PBEsol run on amorphous SiO₂ with surface trimethylsilyloxy (2.1 nm⁻²) and OH (2.1 nm⁻²) species, band of the O-H stretch of weakly hydrogen-bonded OH bonded to Si (2 modes per cell), 1.5 nm² cell (remark: not checked against measurements; one small patch, and a learned potential made the glass) finished: IR band intensity per simulation cell (electric field along the surface normal) = 36 km/mol
RPBE//r2SCAN+rVV10 run on bulk CuCl2 in C2/m, etch reaction CuCl2(s) + 2 Hhfac(g) → Cu(hfac)2(g) + 2 HCl(g) (remark: only r2SCAN+rVV10 has a lab check's verdict) finished: overall energy of reaction per atom etched = 0.53 eV
LAK on r2SCAN geometries run on a-InGaZnO₄ at a low density of 5.53 g/cm³, Ga atom (with a share of the trapped electrons; neighbours O at 1.87, 1.92 and 1.93 Å; nearest metal Zn at 2.34 Å; 3.14 Å from the defect) at interstitial H (charge -1; as a hydroxyl; nearest metals In at 2.5 Å, Ga at 2.6 Å, In at 2.8 Å, In at 2.8 Å and Zn at 2.9 Å) (remark: such values missed their lab check; a learned potential made the glass; it may ionize in a larger cell; metals trap two of the electrons, and in HSE06 such forms are almost never as stable as charge +1) finished: nuclear quadrupole coupling constant C_Q of ⁷¹Ga = 26.5 MHz, asymmetry ηQ of the quadrupole coupling tensor = 0.71
r2SCAN-D4/SMD//B3LYP-D4 run on aqueous cleavage of the Si-N bond of Si(OH)3-NHSiH3 (a cluster model of silicon nitride) by NH2OH (by its O), 3 further explicit waters, etchant at 1 mol/L, associative path (remark: this method missed its lab check; the change with temperature is unreliable; ωB97M-V's Si-N barriers are far below those from measured etch rates) finished: base-10 logarithm of the per-bond Eyring rate in s⁻¹ at 80 °C and an etchant concentration of 1 mol L⁻¹ = 1.0
harmonic transition-state theory on RPBE//rev-vdW-DF2 run on dissociation of adsorbed SiHOCH₃ into adsorbed CH₃O and SiH on the Si-terminated TaSi₂(101̄2) surface (remark: the surface itself rearranges) finished: base-10 logarithm of the forward reaction rate constant in s⁻¹ at 200 °C = 9.9, base-10 logarithm of the forward reaction rate constant in s⁻¹ at 300 °C = 10.3, base-10 logarithm of the forward reaction rate constant in s⁻¹ at 400 °C = 10.7
LAK with a full core hole on r2SCAN geometries run on amorphous Ga2O3, O atom (of a hydroxyl; neighbours Ga at 1.90 Å (which has 5 O), Ga at 2.01 Å (6 O); H at 0.969 Å; 0.97 Å from the defect) at interstitial H (charge +1; as a hydroxyl; nearest metals Ga at 2.3 Å, Ga at 2.6 Å, Ga at 2.7 Å, Ga at 2.8 Å and Ga at 2.9 Å) (remark: such values missed their lab check; a learned potential made the glass; includes a lasting rearrangement of the glass) finished: shift in the O K-edge absorption threshold with respect to the same atom without the defect = 1.39 eV, ΔE_centroid (O K-edge XAS, relative to the same atom without the defect) = 0.55 eV
r2SCAN run on monoclinic HfO₂ in P2₁/c, Pdᵢ center (remark: the spin is unsure; a lower state may be missing) finished: unpaired-electron count n_unp at a net charge of +2 = 0.0, unpaired-electron count n_unp at a net charge of +1 = 1, unpaired-electron count n_unp at a net charge of 0 = 0.0, unpaired-electron count n_unp at a net charge of -2 = 0.0, on-site magnetic moment of Pd in the +1 charge state, integrated over the PAW sphere = 0.65 μ_B
HSE06 run on Si, Nbᵢ center, charge +1, spin 1, about C3v symmetry, nucleus: Si with 4 Si at 2.33 to 2.46 Å and 1 Nb at 2.44 Å, 2.44 Å from the atom with the most spin (remark: sensitive to the k-mesh; rough, as it's sensitive to the k-mesh; the isotropic part lacks core polarization) finished: isotropic part of the ²⁹Si hyperfine tensor = 13.1 MHz, ²⁹Si anisotropic hyperfine parameter b (with A∥ = a + 2b) = -0.01 MHz
HSE06//r2SCAN+rVV10 run on rearranged variant of OH/a-Al₂O₃ after 1.8 Cl-for-OH substitutions per nm², 1.11 nm² cell (remark: a rebuilt layer, which a real surface needn't reach; one patch of a glass that a learned potential made) finished: valence band maximum of the slab's upper half relative to vacuum = -8.14 eV, local LUMO energy in the slab's upper half (vacuum level as zero) = -2.03 eV
r2SCAN+rVV10 run on free-standing (101) slab of tetragonal (P42/nmc) Hf₀.₅Zr₀.₅O₂ with 3 cation layers, indexed on a 3.6 × 3.6 × 5.2 Å cell, Hf and Zr in alternate planes, bare (remark: not checked against measurements; it may have no barrier to the lower form; only metastable) finished: E_surf (mean of both faces) = 1.49 J/m², ΔE vs. bulk monoclinic (P21/c) = 795.5 meV per cation, E_rel with respect to the lowest minimum located for this film = 10 meV per cation, absolute vacuum-level difference between the two surfaces = 0.04 eV
transition-state theory with Eckart tunneling on ωB97M-V//ωB97X-D3(BJ) run on the gas-phase oxidative addition Ru(tmm)(CO)2 + N2H4 → Ru(NH2)2(tmm)(CO)2, tmm: trimethylenemethane (remark: this method missed its lab check on rates; spin-contaminated; needs a change of spin, so may be far slower; may be far slower at low pressure; the pair may be trapped as a complex) finished: decadic logarithm of the infinite-pressure rate coefficient in cm³ s⁻¹ molecule⁻¹ for the singlet route at 100 °C = -40.8, decadic logarithm of the infinite-pressure rate coefficient in cm³ s⁻¹ molecule⁻¹ for the singlet route at 200 °C = -35.2, decadic logarithm of the infinite-pressure rate coefficient in cm³ s⁻¹ molecule⁻¹ for the singlet route at 300 °C = -31.5, decadic logarithm of the infinite-pressure rate coefficient in cm³ s⁻¹ molecule⁻¹ for the singlet route at 400 °C = -28.8
PBEsol + Boltzmann transport run on C* on hcp Ru(101̄1), one adsorbate per cell, cut with its top layer 0.34 Å above the next, 105 Å² surface cell (remark: the same calculation in r2SCAN missed its lab check) finished: surface diffuseness 1 − p (0 = fully specular) = 0.635, resistivity increase due to surface scattering times film thickness, per surface, for thick films, averaged over the direction of current flow = 5.75 μΩ cm nm, resistivity increase due to surface scattering times film thickness, per surface, for thick films carrying current along [12̄10] = 5.44 μΩ cm nm, resistivity increase due to surface scattering times film thickness, per surface, for thick films carrying current along [101̄2̄] = 6.06 μΩ cm nm, diffuse electron scattering cross section per defect = 12.2 Å², Δ(ρt)/nd with nd in nm⁻² (clean surface as reference) = 1.11 μΩ cm nm